Calculated properties

| compound | case | theory | remark | top-contact Schottky barrier for electrons minus that of the stoichiometric contact [eV] |
|---|---|---|---|---|
| ferroelectric Pca2_1 Hf$_{0.5}$Zr$_{0.5}$O$_2$(001) film sandwiched between Ti-terminated TiN(111) electrodes under short-circuit conditions | 8 cation planes thick, ordered alloy, rock-salt TiN strained to fit the film, abrupt single-domain model, polarization counted from cubic fluorite, with 1/6 O removed for each outermost cation at its top interface, polarized toward the top interface | TASK on r²SCAN+rVV10 geometries | not checked against measurements; a band edge is near the Fermi level in r2SCAN+rVV10, so carriers may spill into the film; electrons in the film probably pin an interface's barrier; the reference film became distorted at an interface | -0.19 |